Crystal & Symmetry & Case & Theory & Result \\
\hline
hexagonal Ru & P6$_{3}$/mmc & tungsten solute on a ruthenium site at an edge ⟨a⟩ dislocation on the basal plane, Burgers vector 1/3⟨11-20⟩, line along ⟨1-100⟩, glide plane (0001), one defect per 9.3 Å of line & GGA-PBEsol & distance between W and its closest neighboring atom in the bulk 2.64 Å; q_Löwdin(W), bulk 0.20 e \\
cubic Al & Fm-3m & W substituting for Al at the unstable stacking fault for 1/6[11-2] slip on (111) & r²SCAN & d$_{min}$(W–X) at the site nearest the fault plane, X = any neighboring atom 2.716 Å; nearest-neighbor distance of W far from the fault 2.767 Å; defect relaxation volume away from the fault, in the bulk-like region -2.9 Å^3 \\